DFT results

HgCd₄SeTe₄ (space group Cm), Zn_Cd (site 4 of 4), sublattice concentration 1/12 by r²SCAN -> calculated width of the largest electronic gap close to EF 0.431 eV, calculated highest occupied to lowest unoccupied eigenvalue gap 0.431 eV
Mn₆CN₂(112̄0) surface (space group P3̄1m), film 9.4 angstroms in thickness by GGA-PBEsol -> mean distance to the closest neighbouring atom 1.892 Å, film thickness (nucleus to nucleus) 8.321 Å, min. internuclear distance 1.870 Å
ZnSiCS (space group P3m1) by GGA-PBEsol -> unit-cell edge length a 3.290 Å, lattice parameter c 5.901 Å, density ρ 4.128 g cm⁻³, mean distance to the closest neighbouring atom 2.032 Å, mean interatomic distance between silicon and its 3 nearest neighbouring atoms 1.953 Å
MoNb₄Ge₃(101) surface (space group I4/mcm), film 6.8 angstroms in thickness by r²SCAN -> γ_surf 2.02 J m-2
strontium hydride iodide (SrHI), Se_I in a sheet, sublattice concentration 1/8 by LDA (remark: doubtful) -> E_vac − E_VBM 6.12 eV
Mg2CdZn2S5 (space group I-4m2), (100) surface, 3.9 Å film by GGA-PBEsol -> electron affinity (EA) 3.49 eV
calcium peroxide (CaO₂) (space group Pna2₁), (010) facet, film 3.6 angstroms in thickness by N12-SX -> calculated band-gap energy 4.84 eV
CuAl2Se4 (space group P-42m), Sb substituting for Se, 1 in 16 by GGA-PBEsol -> density of states within about 0.4 eV of the Fermi energy 0.448 states/eV per atom